Simulation summary

Mn2AgSnTe4 (space group I-42m)
functional: hybrid DFT (HSE06)
net magnetization: 0.0 μ_B/atom

Al2Co4MoTa (space group P4/mmm, no. 123), (001) biaxial strain, ε = +1.5%
functional: MGGAC
net magnetization: 0.6 μ_B/atom

Co2Ru4Ni6Cu3 (space group C2/m)
functional: HSE12
net magnetization: 0.9 μ_B/atom

CoO6TiY2 (space group R-3, no. 148)
functional: r²SCAN-L
net magnetization: 0.2 μ_B/atom

La2Ni3MnPb4 (space group P-4m2)
functional: DFT (r2SCAN)
remark: not the ground state
net magnetization: 0.4 μ_B/atom

Fe5Al3 (space group Im-3m)
functional: HSEsol
net magnetization: 1.6 μ_B/atom

FePd5Sb (space group P4/mmm, no. 123), under uniaxial strain of -0.75% in the [110] direction
functional: DFT (r2SCAN)
net magnetization: 0.0 μ_B/atom

Mg2MnN4P (space group Fmm2, no. 42)
functional: DFT-PBEsol
net magnetization: 0.0 μ_B/atom